Computed values

Within r2SCAN+rVV10, La4Y3ScSe8 (R-3m, no. 166) is found to have a reflectivity (450 nm) of 14 %, a reflectivity (550 nm) of 33 %, a reflectivity (633 nm) of 52 % and a reflectivity (650 nm) of 56 %. Within r2SCAN+rVV10, Ca2SnSe3 (Immm) is found to have a VB1–VB2 splitting of 1.67 eV. C15 ScNi2 was studied in r2SCAN, where its ω_p equals 3.40 eV, its √⟨v_F²⟩ equals 3.08 ×10⁵ m/s and its λ × ρ_0 equals 14.2 ×10⁻¹⁶ Ω m². Within r2SCAN, SrPd2ZnGa (I-4m2, no. 119) is found to have a reflectivity (450 nm) of 52 %, a reflectivity (550 nm) of 65 %, a reflectivity (633 nm) of 75 % and a reflectivity (650 nm) of 75 %. Na2LiRhH6 (P-3m1, no. 164) was studied in r2SCAN, where its bulk modulus K equals 21 GPa. Within r2SCAN, Ce2IrIn8 (P4/mmm, no. 123) is found to have a largest local spin moment inside an integration sphere of 0.96 Bohr magnetons. Within r2SCAN + spin-orbit coupling, Mg2GaVN4 (Pmn2_1, no. 31) is found to have a valence-band spin splitting Δ_v of 0.00 meV and a CB spin splitting of 0.00 meV. Within r2SCAN, Ca2Ni3PdSb4 (P-4m2, no. 115) is found to have a width of the hyperbolic region of 0.00 eV and an interband ε_2 averaged over 800–2500 nm of 31.